ScPd5Zn2 (space group I4/mmm) by r²SCAN -> plasma frequency 3.79 eV, rms Fermi velocity 4.77 ×10⁵ m/s, resistivity times mean free path 17.8 ×10⁻¹⁶ Ω m², lowest plasma frequency 3.51 eV, highest plasma frequency 4.30 eV, resistivity times mean free path along best axis 16.3 ×10⁻¹⁶ Ω m²
Hf1 Mn1 Rh1 Zr1 (space group No. 99) by r²SCAN -> plasma frequency 3.04 eV, rms Fermi velocity 5.36 ×10⁵ m/s, resistivity times mean free path 30.1 ×10⁻¹⁶ Ω m², lowest plasma frequency 2.40 eV, highest plasma frequency 3.32 eV, resistivity times mean free path along best axis 25.3 ×10⁻¹⁶ Ω m²
As4 Pt3 Rh1 Sr2 (space group No. 115) by r²SCAN -> plasma frequency 4.02 eV, rms Fermi velocity 4.56 ×10⁵ m/s, resistivity times mean free path 15.6 ×10⁻¹⁶ Ω m², lowest plasma frequency 2.42 eV, highest plasma frequency 4.61 eV, resistivity times mean free path along best axis 11.5 ×10⁻¹⁶ Ω m²
Au3 Ni8 Zr1 (space group No. 160) by r²SCAN -> plasma frequency 3.03 eV, rms Fermi velocity 2.55 ×10⁵ m/s, resistivity times mean free path 15.6 ×10⁻¹⁶ Ω m², lowest plasma frequency 2.02 eV, highest plasma frequency 3.42 eV, resistivity times mean free path along best axis 12.6 ×10⁻¹⁶ Ω m²
cobalt digermanide (space group No. 225) by r²SCAN -> plasma frequency 5.73 eV, rms Fermi velocity 6.69 ×10⁵ m/s, resistivity times mean free path 10.1 ×10⁻¹⁶ Ω m²
Ag4 La1 Sn4 Y2 (space group No. 71) by r²SCAN -> plasma frequency 2.82 eV, rms Fermi velocity 5.86 ×10⁵ m/s, resistivity times mean free path 38.7 ×10⁻¹⁶ Ω m², lowest plasma frequency 2.17 eV, highest plasma frequency 3.38 eV, resistivity times mean free path along best axis 30.0 ×10⁻¹⁶ Ω m²
As1 Br12 La7 (space group No. 148) by r2SCAN+rVV10 -> plasma frequency 0.61 eV, rms Fermi velocity 1.44 ×10⁵ m/s, resistivity times mean free path 211 ×10⁻¹⁶ Ω m², lowest plasma frequency 0.45 eV, highest plasma frequency 0.85 eV, resistivity times mean free path along best axis 117 ×10⁻¹⁶ Ω m²
ScAu7Zn5 (space group Imm2) by r²SCAN -> plasma frequency 4.79 eV, rms Fermi velocity 6.30 ×10⁵ m/s, resistivity times mean free path 14.8 ×10⁻¹⁶ Ω m², lowest plasma frequency 4.47 eV, highest plasma frequency 5.07 eV, resistivity times mean free path along best axis 13.6 ×10⁻¹⁶ Ω m²
La2 Rh1 Sn8 (space group No. 123) by r²SCAN -> plasma frequency 3.63 eV, rms Fermi velocity 5.86 ×10⁵ m/s, resistivity times mean free path 23.9 ×10⁻¹⁶ Ω m², lowest plasma frequency 2.88 eV, highest plasma frequency 3.96 eV, resistivity times mean free path along best axis 20.9 ×10⁻¹⁶ Ω m²
Hf2VMn3 (space group R-3m) by r²SCAN -> plasma frequency 2.56 eV, rms Fermi velocity 2.49 ×10⁵ m/s, resistivity times mean free path 23.5 ×10⁻¹⁶ Ω m², lowest plasma frequency 2.49 eV, highest plasma frequency 2.59 eV, resistivity times mean free path along best axis 22.6 ×10⁻¹⁶ Ω m²
B4 Ga3 O12 Sr1 (space group No. 155) by r²SCAN -> plasma frequency 0.39 eV, rms Fermi velocity 0.72 ×10⁵ m/s, resistivity times mean free path 263 ×10⁻¹⁶ Ω m², lowest plasma frequency 0.24 eV, highest plasma frequency 0.45 eV, resistivity times mean free path along best axis 204 ×10⁻¹⁶ Ω m²
Cu3InS4 (space group Pmn21) by r²SCAN -> plasma frequency 2.82 eV, rms Fermi velocity 3.18 ×10⁵ m/s, resistivity times mean free path 20.7 ×10⁻¹⁶ Ω m², lowest plasma frequency 2.24 eV, highest plasma frequency 3.49 eV, resistivity times mean free path along best axis 13.5 ×10⁻¹⁶ Ω m²
Au2 Ba3 Pt7 (space group No. 166) by r²SCAN -> plasma frequency 2.83 eV, rms Fermi velocity 3.52 ×10⁵ m/s, resistivity times mean free path 23.0 ×10⁻¹⁶ Ω m², lowest plasma frequency 2.47 eV, highest plasma frequency 2.99 eV, resistivity times mean free path along best axis 21.5 ×10⁻¹⁶ Ω m²
Al2 Ba1 Pt1 (space group No. 166) by r²SCAN -> plasma frequency 4.50 eV, rms Fermi velocity 5.97 ×10⁵ m/s, resistivity times mean free path 16.5 ×10⁻¹⁶ Ω m², lowest plasma frequency 2.43 eV, highest plasma frequency 5.24 eV, resistivity times mean free path along best axis 13.0 ×10⁻¹⁶ Ω m²
Cr1 Mo2 W1 (space group No. 99) by r²SCAN -> plasma frequency 6.03 eV, rms Fermi velocity 6.67 ×10⁵ m/s, resistivity times mean free path 9.73 ×10⁻¹⁶ Ω m², lowest plasma frequency 5.77 eV, highest plasma frequency 6.15 eV, resistivity times mean free path along best axis 9.48 ×10⁻¹⁶ Ω m²
Ba1 Ga3 Pt1 (space group No. 107) by r²SCAN -> plasma frequency 5.11 eV, rms Fermi velocity 6.86 ×10⁵ m/s, resistivity times mean free path 13.6 ×10⁻¹⁶ Ω m², lowest plasma frequency 4.08 eV, highest plasma frequency 5.56 eV, resistivity times mean free path along best axis 11.4 ×10⁻¹⁶ Ω m²
Cu1 Pt3 Rh4 (space group No. 12) by r²SCAN -> plasma frequency 4.07 eV, rms Fermi velocity 2.73 ×10⁵ m/s, resistivity times mean free path 8.92 ×10⁻¹⁶ Ω m², lowest plasma frequency 3.64 eV, highest plasma frequency 4.33 eV, resistivity times mean free path along best axis 8.10 ×10⁻¹⁶ Ω m²
Al3 Mn1 Ta2 (space group No. 166) by r²SCAN -> plasma frequency 2.07 eV, rms Fermi velocity 2.24 ×10⁵ m/s, resistivity times mean free path 28.2 ×10⁻¹⁶ Ω m², lowest plasma frequency 2.02 eV, highest plasma frequency 2.17 eV, resistivity times mean free path along best axis 25.7 ×10⁻¹⁶ Ω m²
In1 Pt4 Si3 Y2 (space group No. 115) by r²SCAN -> plasma frequency 4.95 eV, rms Fermi velocity 5.91 ×10⁵ m/s, resistivity times mean free path 12.2 ×10⁻¹⁶ Ω m², lowest plasma frequency 4.42 eV, highest plasma frequency 5.19 eV, resistivity times mean free path along best axis 11.0 ×10⁻¹⁶ Ω m²
Bi1 Mg1 O6 Rh2 (space group No. 146) by r²SCAN -> plasma frequency 1.27 eV, rms Fermi velocity 1.21 ×10⁵ m/s, resistivity times mean free path 40.8 ×10⁻¹⁶ Ω m², lowest plasma frequency 1.19 eV, highest plasma frequency 1.31 eV, resistivity times mean free path along best axis 38.8 ×10⁻¹⁶ Ω m²
Ni4 Si4 U3 (space group No. 71) by r²SCAN -> plasma frequency 1.58 eV, rms Fermi velocity 1.26 ×10⁵ m/s, resistivity times mean free path 28.4 ×10⁻¹⁶ Ω m², lowest plasma frequency 1.15 eV, highest plasma frequency 2.03 eV, resistivity times mean free path along best axis 17.5 ×10⁻¹⁶ Ω m²
Be12 Co1 (space group No. 139) by r²SCAN -> plasma frequency 3.76 eV, rms Fermi velocity 5.36 ×10⁵ m/s, resistivity times mean free path 20.1 ×10⁻¹⁶ Ω m², lowest plasma frequency 3.55 eV, highest plasma frequency 4.13 eV, resistivity times mean free path along best axis 19.0 ×10⁻¹⁶ Ω m²
Ba2Au3Ga4Sn (space group P-4m2) by r²SCAN -> plasma frequency 4.22 eV, rms Fermi velocity 5.93 ×10⁵ m/s, resistivity times mean free path 17.1 ×10⁻¹⁶ Ω m², lowest plasma frequency 2.82 eV, highest plasma frequency 4.77 eV, resistivity times mean free path along best axis 13.6 ×10⁻¹⁶ Ω m²
Au2 Pd3 Pt3 (space group No. 12) by r²SCAN -> plasma frequency 4.41 eV, rms Fermi velocity 2.98 ×10⁵ m/s, resistivity times mean free path 9.17 ×10⁻¹⁶ Ω m², lowest plasma frequency 4.23 eV, highest plasma frequency 4.51 eV, resistivity times mean free path along best axis 8.65 ×10⁻¹⁶ Ω m²